Calculated properties

Task: estimate the HSE06 result for a neutral Nb vacancy (site 2 of 4) in Nb4W3 [P1] (35-atom cell, W-rich) (remark: doubtful: it includes the strain energy of another functional's geometry).
Answer: formation enthalpy 4.53 eV

Q: What does r2SCAN+SOC give for a Hf-for-Al substitution in hexagonal AlB2 [No. 191] (1 of 18 replaced) (remark: doubtful)?
A: The substitution energy is -1.88 eV.